We ran r²SCAN+U on Nd2WO6 (P2/c) and found that its modulus of rigidity is 69 GPa and its Young's modulus E is 179 GPa.
When Fe$_{5}$RuBe$_{4}$Si$_{6}$ (I4/mmm) is calculated with DFT (r2SCAN), the wavenumber of the lowest optical phonon at the Γ point is 162 1/cm and the ω$_{max}$(Γ) without LO-TO splitting is 598 1/cm.